crystal	space group	theory	net magnetization [Bohr magnetons per atom]
Cs3Li2F6	I4/mmm	DFT (r2SCAN)	0.09
Rh2NiSb	P4/mmm	DFT (r2SCAN)	0.23
CrAsP	C2/m	DFT (r2SCAN)	0.00
Fe2Sn13	P-1	DFT (r2SCAN)	0.00
Ba6Sr3Zn	P2_1/m	DFT (r2SCAN)	0.00
Gd6CoTe2	P-62m	r2SCAN+rVV10	5.18
K2NpBr2Cl4	C2/m	r2SCAN+rVV10	0.33
ordered Ba0.1875Ca0.8125	P-6m2	DFT (r2SCAN)	0.00
TiVFe	Cmcm	DFT (r2SCAN)	0.00
V2Fe3Al	Cmmm	DFT (r2SCAN)	0.00
Ca2Mg2Ni15	R-3m	DFT (r2SCAN)	0.36
La2Ni9Sb	Cmmm	DFT (r2SCAN)	0.09